Calculated properties

At the DD-PBE0 on r²SCAN+rVV10 geometries level, rutile TiO2 (P42/mnm) shows a computed band gap Eg of 3.00 eV. Experimentally, TiO2 (P42/mnm) has a band gap of 3.0 eV (rutile, direct). According to DD-PBE0 on r²SCAN+rVV10 geometries, a periodic anatase TiO2/SiO2 (001) heterostructure (1 cation layers alternating with 1, no applied stress, I-4m2 space group) (remark: not checked against measurements) has a computed band gap Eg of 3.94 eV.